[r2SCAN meta-GGA] InGa4AlSb6 [P3m1], -3% uniaxial strain along [11-20]: energy relative to the unstrained cell = 7.332 meV/atom, uniaxial stress, positive in tension = -2.635 GPa
[PET-MAD-S 1.6 (machine-learned potential)] Ni3Sn [I4/mmm], -2% biaxial strain in the (110) plane: energy relative to the unstrained cell = 8.681 meV/atom, mean in-plane stress, positive in tension = -5.511 GPa
[DFT (PBEsol)] ordered Mg0.75Hg0.25Te [P-43m], -1.5% uniaxial strain along [001]: energy relative to the unstrained cell = 0.469 meV/atom, uniaxial stress, positive in tension = -0.291 GPa
[SG4] InGa4P5 [R3m], +2% uniaxial strain along [0001]: energy relative to the unstrained cell = 3.689 meV/atom, uniaxial stress, positive in tension = 2.919 GPa
[HSE06 hybrid DFT] Cr2Co [Fd-3m], -1.5% biaxial strain in the (111) plane, other dimensions held: energy relative to the unstrained cell = 9.981 meV/atom, mean in-plane stress, positive in tension = -9.947 GPa
[DFT (PBEsol)] Pb3Sn3S2Se4 [P-3m1], +2.25% uniaxial strain along [1-100], other dimensions held: energy relative to the unstrained cell = 3.819 meV/atom, uniaxial stress, positive in tension = 2.013 GPa
[PBEsol+D3] BaSnF6 [R-3m], +1% uniaxial strain along [11-20]: energy relative to the unstrained cell = 0.349 meV/atom, uniaxial stress, positive in tension = 0.702 GPa
[mBEEF] In2Al2P3As [P-4m2], +3% uniaxial strain along [110], other dimensions held: energy relative to the unstrained cell = 7.025 meV/atom, uniaxial stress, positive in tension = 3.284 GPa
[r²SCAN+D3(BJ)] Sn2O3 [C2/m], -1% biaxial strain in the (001) plane: energy relative to the unstrained cell = 1.281 meV/atom, mean in-plane stress, positive in tension = -1.322 GPa
[r2SCAN meta-GGA] BaAl2Se2Te2 [Cccm], +1% uniaxial strain along [100]: energy relative to the unstrained cell = 0.653 meV/atom, uniaxial stress, positive in tension = 0.638 GPa
[r2SCAN meta-GGA] Cs3H2F [Immm], -0.75% biaxial strain in the (001) plane: energy relative to the unstrained cell = 0.273 meV/atom, mean in-plane stress, positive in tension = -0.197 GPa
[DFT (PBEsol)] Sr2TaNbF14 [Pm], +1.5% biaxial strain in the (001) plane: energy relative to the unstrained cell = 1.522 meV/atom, mean in-plane stress, positive in tension = 1.192 GPa
[PET-OMat-S (machine-learned potential)] Ta7Mo [Cmmm], -1.6% biaxial strain in the (010) plane: energy relative to the unstrained cell = 5.673 meV/atom, mean in-plane stress, positive in tension = -3.256 GPa
[DFT (PBEsol)] Be2HgZnSe4 [Cm], +1.8% shear strain between [100] and [010]: energy relative to the unstrained cell = 0.533 meV/atom, shear stress = 0.453 GPa
[DFT (PBEsol)] corundum-type V2O3, -3.6% biaxial strain in the (10-10) plane, other dimensions held (remark: doubtful): energy relative to the unstrained cell = 49.37 meV/atom, mean in-plane stress, positive in tension = -24.90 GPa
[DFT (PBEsol)] In4GaP2Sb3 [R3m], -1% biaxial strain in the (0001) plane: energy relative to the unstrained cell = 2.007 meV/atom, mean in-plane stress, positive in tension = -1.102 GPa
[PET-OMat-S (machine-learned potential)] CaRu2GeAs [I4mm], +1% biaxial strain in the (100) plane, other dimensions held: energy relative to the unstrained cell = 2.584 meV/atom, mean in-plane stress, positive in tension = 2.178 GPa
[DFT (PBEsol)] ScGaAl2N4 [P-42m], -1.5% uniaxial strain along [001]: energy relative to the unstrained cell = 1.028 meV/atom, uniaxial stress, positive in tension = -1.743 GPa
[OFR2] K2NaIrH6 [Fm-3m], -0.8% biaxial strain in the (110) plane: energy relative to the unstrained cell = 0.567 meV/atom, mean in-plane stress, positive in tension = -0.622 GPa
[DFT-LDA] ordered Mg0.2Zn0.8Se [I-4m2], -3% biaxial strain in the (001) plane: energy relative to the unstrained cell = 8.684 meV/atom, mean in-plane stress, positive in tension = -2.159 GPa
[PET-OMat-S (machine-learned potential)] SiO2 [Ibam], -3.6% biaxial strain in the (010) plane, other dimensions held: energy relative to the unstrained cell = 10.45 meV/atom, mean in-plane stress, positive in tension = -3.740 GPa
[DFT (PBEsol)] KInCl3 [R3], +1% biaxial strain in the (0001) plane: energy relative to the unstrained cell = 0.449 meV/atom, mean in-plane stress, positive in tension = 0.233 GPa
[DFT (PBEsol)] ordered In0.25Al0.75P [P3m1], +6.75% shear strain between [0001] and [1-100]: energy relative to the unstrained cell = 9.975 meV/atom, shear stress = 2.182 GPa
[EAM (force field)] TiMoCu [P4/nmm], +1.5% biaxial strain in the (100) plane: energy relative to the unstrained cell = 4.104 meV/atom, mean in-plane stress, positive in tension = 2.802 GPa
[GFN1-xTB (tight binding)] wurtzite BP, +2% uniaxial strain along [11-20]: energy relative to the unstrained cell = 4.904 meV/atom, uniaxial stress, positive in tension = 6.471 GPa
[DFT (PBEsol)] Zn3Cd2In2S8 [F222], -3.6% biaxial strain in the (001) plane: energy relative to the unstrained cell = 13.35 meV/atom, mean in-plane stress, positive in tension = -2.755 GPa
[DFT (PBEsol)] chalcopyrite ZnGeAs2, -1% uniaxial strain along [100]: energy relative to the unstrained cell = 0.503 meV/atom, uniaxial stress, positive in tension = -0.714 GPa
[r2SCAN meta-GGA] CsRb2InBr4 [P2/m], +2.4% uniaxial strain along [010]: energy relative to the unstrained cell = 0.799 meV/atom, uniaxial stress, positive in tension = 0.258 GPa
[r²SCAN+D3(BJ)] Na3TeF [Pm-3m], -1.6% biaxial strain in the (001) plane: energy relative to the unstrained cell = 2.963 meV/atom, mean in-plane stress, positive in tension = -1.429 GPa
[r2SCAN meta-GGA] chalcostibite CuSbS2, +3.6% uniaxial strain along [100], other dimensions held: energy relative to the unstrained cell = 8.810 meV/atom, uniaxial stress, positive in tension = 3.614 GPa
[PET-OMAD-S (machine-learned potential)] LiIrTe2 [P-3m1], +2.25% shear strain between [11-20] and [1-100]: energy relative to the unstrained cell = 1.402 meV/atom, shear stress = 0.955 GPa
[DFT-LDA] CsLaIn2I6 [R3], +1.6% biaxial strain in the (0001) plane: energy relative to the unstrained cell = 1.019 meV/atom, mean in-plane stress, positive in tension = 0.223 GPa